DFT results

1. m-zirconia, chlorine incorporated on the oxygen sublattice adjacent to hydrogen at an interstitial site (Cl_O–Hᵢ), charge +2, on the O site with 3 Zr at 2.05 to 2.16 Å, atom: Cl with 5 Zr at 2.44 to 3.29 Å and 9 O at 2.64 to 3.08 Å, part of the defect: PBEsol ΔSCF on r²SCAN geometries (remark: such values missed their lab check, which had only other elements) Cl 2p core-level shift with respect to Cl_O in the +1 charge state 0.25 eV
2. α-alumina [R3̄c], chlorine incorporated on the oxygen sublattice adjacent to hydrogen at an interstitial site (Cl_O–Hᵢ), charge +2, atom: Cl with 3 Al at 2.13 to 2.23 Å and 6 O at 2.64 to 2.71 Å, part of the defect: r²SCAN ΔSCF (remark: such values missed their lab check, which had only other elements) Cl 2p core-level shift with respect to Cl_O in the +1 charge state -0.55 eV, initial-state component of the Cl 2p XPS chemical shift, referenced to chlorine substituting for oxygen in the +1 charge state -0.59 eV, final-state component of the Cl 2p CLS (vs. Cl_O with q = +1) 0.04 eV
3. 2H-tungsten diselenide, chlorine incorporated on the selenium sublattice adjacent to nitrogen incorporated on the selenium sublattice (Cl_Se–N_Se), 2H polytype, at the measured lattice, charge 0, atom: Cl with 3 W at 2.54 to 2.55 Å, 1 N at 2.76 Å and 6 Se at 3.27 to 3.28 Å, part of the defect: PBEsol ΔSCF on r²SCAN geometries (remark: such values missed their lab check, which had only other elements) Cl 2p core-level shift with respect to Cl_Se in the +1 charge state -1.05 eV